Computed values

Q: What does r2SCAN give for CaZn2Al5 in Immm?
A: The ⟨q_Bader⟩(Ca) is 1.38 e, the ⟨q_Bader⟩(Zn) is -1.83 e and the ⟨q_Bader⟩(Al) is 0.46 e.

Q: What does r²SCAN+rVV10 give for BaAg₂SnTeS₃ in No. 1?
A: The ⟨q_Bader⟩(Ag) is 0.31 e, the ⟨q_Bader⟩(Ba) is 1.51 e, the ⟨q_Bader⟩(Sn) is 1.40 e, the ⟨q_Bader⟩(Te) is -0.60 e and the ⟨q_Bader⟩(S) is -0.97 e.

Q: What does r2SCAN give for Li₈PuS₆ in No. 148?
A: The ⟨q_Bader⟩(Li) is 0.89 e, the ⟨q_Bader⟩(Pu) is 1.98 e and the ⟨q_Bader⟩(S) is -1.51 e.

Task: estimate the r2SCAN result for Ca₂Mn₃CuGe₄ in No. 115.
Answer: ⟨q_Bader⟩(Ca) 1.41 e, ⟨q_Bader⟩(Mn) 0.49 e, ⟨q_Bader⟩(Cu) -0.19 e and ⟨q_Bader⟩(Ge) -1.02 e

Task: estimate the r2SCAN result for Y₅GaSe₄ in No. 87.
Answer: ⟨q_Bader⟩(Y) 1.71 e, ⟨q_Bader⟩(Ga) -2.21 e and ⟨q_Bader⟩(Se) -1.58 e

Task: estimate the r2SCAN result for CaCuScTe₂S in No. 63.
Answer: ⟨q_Bader⟩(Ca) 1.50 e, ⟨q_Bader⟩(Cu) 0.29 e, ⟨q_Bader⟩(Sc) 1.73 e, ⟨q_Bader⟩(Te) -1.12 e and ⟨q_Bader⟩(S) -1.29 e

Q: What does r2SCAN give for CaCuCrS3 in P21/m?
A: The ⟨q_Bader⟩(Ca) is 1.52 e, the ⟨q_Bader⟩(Cu) is 0.40 e, the ⟨q_Bader⟩(Cr) is 1.41 e and the ⟨q_Bader⟩(S) is -1.11 e.

Task: estimate the r2SCAN result for Na₃Mn₃CrS₈ in No. 166.
Answer: ⟨q_Bader⟩(Na) 0.85 e, ⟨q_Bader⟩(Mn) 1.37 e, ⟨q_Bader⟩(Cr) 1.42 e and ⟨q_Bader⟩(S) -1.01 e

Q: What does r2SCAN give for AlTi₄N₃ MAX phase?
A: The ⟨q_Bader⟩(Al) is -0.82 e, the ⟨q_Bader⟩(Ti) is 1.59 e and the ⟨q_Bader⟩(N) is -1.84 e.

Task: estimate the r²SCAN+rVV10 result for Ba2MnZrTe5 in Cmc21.
Answer: ⟨q_Bader⟩(Ba) 1.40 e, ⟨q_Bader⟩(Mn) 0.91 e, ⟨q_Bader⟩(Zr) 1.83 e and ⟨q_Bader⟩(Te) -1.11 e

Task: estimate the r²SCAN+rVV10 result for La₄CBiSb in No. 63.
Answer: ⟨q_Bader⟩(La) 1.38 e, ⟨q_Bader⟩(C) -1.91 e, ⟨q_Bader⟩(Bi) -1.76 e and ⟨q_Bader⟩(Sb) -1.86 e

Task: estimate the r2SCAN result for NiCuZn₄ in No. 12.
Answer: ⟨q_Bader⟩(Ni) -0.31 e, ⟨q_Bader⟩(Cu) -0.18 e and ⟨q_Bader⟩(Zn) 0.12 e

Task: estimate the r2SCAN result for Th₄Pt₃Au in No. 44.
Answer: ⟨q_Bader⟩(Th) 1.79 e, ⟨q_Bader⟩(Pt) -1.85 e and ⟨q_Bader⟩(Au) -1.62 e

Task: estimate the r2SCAN result for AgAu₂Sn₃ in No. 62.
Answer: ⟨q_Bader⟩(Ag) -0.11 e, ⟨q_Bader⟩(Au) -0.80 e and ⟨q_Bader⟩(Sn) 0.57 e

Task: estimate the r2SCAN result for Ba2Ag3In4Ge in P-4m2.
Answer: ⟨q_Bader⟩(Ba) 1.28 e, ⟨q_Bader⟩(Ag) -0.64 e, ⟨q_Bader⟩(In) 0.00 e and ⟨q_Bader⟩(Ge) -0.64 e

Q: What does r²SCAN+U give for CuNiCr₂O₈ in No. 12?
A: The ⟨q_Bader⟩(Cu) is 1.36 e, the ⟨q_Bader⟩(Ni) is 1.45 e, the ⟨q_Bader⟩(Cr) is 2.21 e and the ⟨q_Bader⟩(O) is -0.90 e.

Task: estimate the r2SCAN result for Ag₂Cr₂O₇ in No. 2.
Answer: ⟨q_Bader⟩(Ag) 0.88 e, ⟨q_Bader⟩(Cr) 2.17 e and ⟨q_Bader⟩(O) -0.87 e

Task: estimate the r²SCAN+rVV10 result for KCrO₃(IO₃) in No. 14.
Answer: ⟨q_Bader⟩(K) 0.89 e, ⟨q_Bader⟩(Cr) 2.18 e, ⟨q_Bader⟩(I) 2.72 e and ⟨q_Bader⟩(O) -0.96 e

Task: estimate the r2SCAN result for CaPdAs in No. 109.
Answer: ⟨q_Bader⟩(Ca) 1.46 e, ⟨q_Bader⟩(Pd) -0.67 e and ⟨q_Bader⟩(As) -0.79 e

Task: estimate the r2SCAN result for EuCu2Ga3 in P6/mmm.
Answer: ⟨q_Bader⟩(Eu) 1.30 e, ⟨q_Bader⟩(Cu) -0.33 e and ⟨q_Bader⟩(Ga) -0.22 e

Q: What does r2SCAN give for V₂PtC in No. 166?
A: The ⟨q_Bader⟩(V) is 1.37 e, the ⟨q_Bader⟩(Pt) is -0.96 e and the ⟨q_Bader⟩(C) is -1.78 e.

Q: What does r²SCAN+rVV10 give for C12H16N2O4Se in C2?
A: The ⟨q_Bader⟩(C) is 0.02 e, the ⟨q_Bader⟩(H) is 0.24 e, the ⟨q_Bader⟩(O) is -1.15 e, the ⟨q_Bader⟩(N) is -1.22 e and the ⟨q_Bader⟩(Se) is 2.95 e.

Task: estimate the r2SCAN result for V₃CoRh₂ in No. 65.
Answer: ⟨q_Bader⟩(V) 0.98 e, ⟨q_Bader⟩(Co) -0.74 e and ⟨q_Bader⟩(Rh) -1.11 e

Task: estimate the r²SCAN+rVV10 result for Sc12Ir3Br16 in P-1.
Answer: ⟨q_Bader⟩(Sc) 1.66 e, ⟨q_Bader⟩(Ir) -2.76 e and ⟨q_Bader⟩(Br) -0.73 e